First-principles data

formula & case & functional & remark & result \\
\hline
beta-SiC & Ga on the C site (Ga_C), charge state +2, 3 unpaired electrons, free-carrier scattering neglected, defect concentration 1 × 10²⁰ cm⁻³ & PBEsol (partly with r2SCAN force constants) + T-matrix and Boltzmann transport & the same calculation in r2SCAN missed its lab check on dopants that give free carriers; the defect's scattering is probably a little low; leaves out scattering by the defect's spin or reorientation; may not be converged in the phonon mesh; from a small supercell, whose images affect the defect strongly & lattice thermal conductivity at 300 K with defect scattering from force-constant changes only 244 W/mK \\
Ge & interstitial Ni (Ni_i), charge state q = 0 & PBEsol (partly with r2SCAN force constants) + T-matrix and Boltzmann transport & the same calculation in r2SCAN missed its lab check; the host's gap nearly or wholly closes in this functional; rough, as an atom is too loosely held to be harmonic; sensitive to a small gap between the defect's levels & lattice heat conductivity for 1 × 10¹⁷ defects per cubic centimetre at 300 K 49.9 W/mK; κL at 300 K with 1 × 10¹⁸ defects/cm³ 49.5 W/mK; phononic thermal conductivity at 300 K with 1 × 10¹⁹ defects per cubic centimetre 46.7 W/mK; lattice thermal conductivity at 300 K for a defect concentration of 1 × 10²⁰ cm⁻³ 35.0 W/mK; lattice thermal conductivity at 300 K for a defect concentration of 1 × 10²¹ cm⁻³ 18.4 W/mK \\